First-principles data

According to RPBE at r²SCAN's lattice, a Be–B defect pair (BeAl–BAl) in AlN (charge 0, C1 symmetry) has a mean B–N distance (defect B to 3 N neighbours) of 1.631 Å and a mean Be–N distance (defect Be to 3 N neighbours) of 1.702 Å.